According to r2SCAN+D3(BJ), Au2AlGaGe2Se8 (C2) (remark: doubtful: it includes the strain energy of another functional's geometry) has an AuGaGeSe₄–AuAlGeSe₄ mixing energy (I4̄ endmembers as reference) of 0.173 meV atom⁻¹.